compound; space group; method; remark; result
BaAl2GeO6; C2/c; DFT (r2SCAN); -; "electron mass (at 10° from the normal to the bc plane) 0.42 m_e; electron mass (across that direction) 0.44 m_e"
Cu2NiSnS4; C2; DFT (r2SCAN); -; "mean Bader basin volume (Cu) 13.4 Å³; mean Bader basin volume (Ni) 13.0 Å³; mean Bader basin volume (Sn) 18.7 Å³; mean Bader basin volume (S) 23.5 Å³"
Ba2Al3Si; Pmm2; DFT (r2SCAN); metallic, and in good metals electrons carry most of the heat; "bulk over shear modulus 1.28; longitudinal sound speed 5.04 km/s; transverse sound speed 3.12 km/s; mean sound speed 3.44 km/s; Debye temperature 330 K; minimum lattice thermal conductivity 0.65 W/(m K)"
FeAu2; C2/m; DFT (r2SCAN); -; "field gradient Vzz (Fe) 4.08 ×10²¹ V/m²; field gradient's asymmetry (Fe) 0.01"
Ag2AuSiTe4; I-42m; r²SCAN+rVV10; -; "unscreened plasma energy of free electrons 2.67 eV; least unscreened plasma energy over polarisations 2.55 eV; lowest plasmon 13.40 eV; sunlight absorbed by an opaque piece 68 %; daylight through a 10 nm film 53 %; width of hyperbolic range 0.00 eV"
La2Pt2Cu; Immm; DFT (r2SCAN); -; "nearest neighbours (Pt–Cu) 2.67 Å; nearest neighbours (La–Pt) 3.01 Å"
Ba2NbSbO6; Pmmn; DFT (r2SCAN); -; "electron mass (along b) 0.52 m_e; electron mass (along c) 1.4 m_e; electron mass (along a) 2.9 m_e"
YCo5Ga7; Imm2; DFT (r2SCAN); -; bulk modulus 131 GPa
Y2AgAu; Fm-3m; DFT (r2SCAN); -; "mean Bader charge (Y) 1.67 e; mean Bader charge (Ag) -1.35 e; mean Bader charge (Au) -1.99 e"
Li5S2Cl; P2_1/c; DFT (r2SCAN); -; formation energy -1.61 eV/atom
Pb5PoS4; Immm; r²SCAN+rVV10; -; "nearest neighbours (Pb–S) 2.92 Å; nearest neighbours (Pb–Po) 3.07 Å"
TaNbFe2; P4/mmm; DFT (r2SCAN); -; "electrons per atom (filled shells, Ta 5d) 4.0; band centre from the Fermi level (filled shells, Ta 5d) -2.78 eV; electrons per atom (filled shells, Nb 4d) 4.3; band centre from the Fermi level (filled shells, Nb 4d) -2.60 eV; electrons per atom (filled shells, Fe 3d) 6.8; band centre from the Fermi level (filled shells, Fe 3d) -2.16 eV"
CsCe2CuTe4; Cmcm; r²SCAN+rVV10; -; theoretical band gap 0.69 eV
MnSiF6; R-3; r²SCAN+U; -; elastic constant (C15) -13.2 GPa
TaMoSe2S2; P-6m2; r²SCAN+rVV10; -; "interband ε2 (3 eV) 11; interband ε2 (5 eV) 12"
CaCuAu4Ga2; R-3m; DFT (r2SCAN); -; "quadrupole coupling size (Cu) 3.85 MHz; highest NQR line (Cu) 1.92 MHz; field gradient Vzz (Ga) 5.35 ×10²¹ V/m²; field gradient's asymmetry (Ga) 0.00; quadrupole coupling size (Ga) 22.1 MHz; highest NQR line (Ga) 11.1 MHz"
V5Mo3; Cmmm; DFT (r2SCAN); -; "shear modulus 58.6 GPa; Young's modulus 161 GPa; Poisson ratio 0.38; density 7.99 g/cm³; hydrostatic bulk modulus 222 GPa; universal anisotropy index 1.8"
CaAg2In4; Pnma; DFT (r2SCAN); -; "plasma frequency 3.99 eV; rms Fermi velocity 6.61 ×10⁵ m/s; resistivity times mean free path 21.9 ×10⁻¹⁶ Ω m²; lowest plasma frequency 2.88 eV; highest plasma frequency 5.11 eV; resistivity times mean free path along best axis 13.7 ×10⁻¹⁶ Ω m²"
Ca2Pt2Ge; Fdd2; DFT (r2SCAN); -; states at the Fermi level 0.35 per eV per atom
Cs4PbGe3Cl12; Im-3m; hybrid DFT (HSE06); -; theoretical band gap 1.60 eV
CsRb2YBr6; P2_1/c; DFT (r2SCAN); -; r2SCAN gap without the coupling 4.92 eV
YMg2PaS6; R3; DFT (r2SCAN); -; distance to the next valence band 0.01 eV
Na2HgMnI6; R3; r²SCAN+U+rVV10; -; distance to the next valence band of its spin 0.00 eV
ordered BaGe0.5Si0.5; P2_1/m; DFT (r2SCAN); -; "permittivity at 633 nm (ε1) 8.5; permittivity at 633 nm (ε2) 11"